## Si impurity in the Σ17 (410)/[001] symmetrical tilt grain boundary of fcc Cu, area per solute atom of 0.79 nm²
r²SCAN results
remark: this method missed its lab check
impurity segregation energy from substitutional solution in bulk copper, energetically most favourable site (negative if bound): -0.33 eV